First-principles data

SevenNet-0 (machine-learned potential) run on hexagonal La3CuSiSe7 (P6_3), Bi_Se (site 2 of 3), 1 in 14 finished: substitutional energy = 2.68 eV
GAM run on cubic Lu3Au3Sb4 (I-43d), As_Sb, 1 in 16 finished: substitutional energy = 0.10 eV
N12 run on LaNi2O4 (C2/c), Ba substituting for La, 1 in 4 (remark: doubtful: it includes the strain energy of another functional's geometry) finished: substitutional energy = 3.41 eV
r²SCAN run on B-Ta2O5 (C2/c), Se substituting for Ta, 1 in 12 finished: substitutional energy = 10.14 eV
r²SCAN+D4 run on rhombohedral ordered Cd0.25Hg0.75Se0.75Te0.25 (R3m), Bi_Hg, 1 in 12 (remark: doubtful) finished: substitutional energy = 0.78 eV
PET-MAD-S 1.6 (machine-learned potential) run on tetragonal Al (I4/mmm), Pb_Al, 1 in 36 finished: substitutional energy = 1.47 eV
GGA-PBEsol run on trigonal RbFeS2O8 (P-3), Cl_O (4-fold site), 1 in 24 (remark: not the ground state) finished: substitutional energy = 1.84 eV
PET-MAD-S 1.6 (machine-learned potential) run on monoclinic ordered Ga0.625Al0.375As0.875Sb0.125 (Pm), Sn_Al (site 1 of 3), 1 in 6 finished: substitutional energy = 1.28 eV
PET-OMat-S (machine-learned potential) run on rhombohedral Sc3O (R-3c), La_Sc, 1 in 24 finished: substitutional energy = 0.58 eV
HSE06 run on tetragonal Sr2Pd4Sn3As (P-4m2), Au_Pd (site 3 of 3), 1 in 16 (remark: doubtful: it includes the strain energy of another functional's geometry) finished: substitutional energy = 0.70 eV
PET-OMat-S (machine-learned potential) run on ScIBr (P21/m), S substituting for Br, 1 in 8 (remark: doubtful: it includes the strain energy of another functional's geometry) finished: substitutional energy = -0.77 eV
GGA-PBEsol run on rhombohedral GeSi11 (R3), In_Ge, 1 in 4 (remark: doubtful) finished: substitutional energy = 1.16 eV